First-principles data

compound  symmetry  theory  plasma frequency [eV]  rms Fermi velocity [×10⁵ m/s]  resistivity times mean free path [×10⁻¹⁶ Ω m²]  lowest plasma frequency [eV]  highest plasma frequency [eV]  resistivity times mean free path along best axis [×10⁻¹⁶ Ω m²]
monoclinic P3Tc2  C2/m, #12  r2SCAN  2.55  3.53  28.6  1.74  3.23  19.1